Computed values

We ran r2SCAN+rVV10 and r2SCAN on rhombohedral Co1 I12 Y7 [R3̄] and found that its strongest infrared line is 257 cm-1, its strongest infrared line's intensity is 930 km/mol, its total infrared intensity is 3162 km/mol and its highest polar longitudinal frequency is 269 cm-1.
We ran r2SCAN+U+rVV10 on trigonal F6 Ni1 Sn2 [P3̄] and found that its mean on site force constant (Ni) is 217 N/m, its mean on site force constant (Sn) is 106 N/m and its mean on site force constant (F) is 83 N/m.
We ran r2SCAN and r2SCAN+rVV10 on BaCuPS4 [I-4] and found that its largest Pockels coefficient is 15.3 pm/V, its largest n3r is 178 pm/V and its largest n3r over the permittivity along the field is 14.5 pm/V.
When holes in monoclinic sodium cadmium sulfate [C2/c] is calculated with r2SCAN + SOC, the Seebeck coefficient at 600 K (doping 1e+18 per cm³) is 760 μV/K, the Seebeck coefficient at 600 K (doping 1e+19 per cm³) is 562 μV/K, the Seebeck coefficient at 600 K (doping 1e+20 per cm³) is 364 μV/K and the Seebeck coefficient at 600 K (doping 1e+21 per cm³) is 166 μV/K.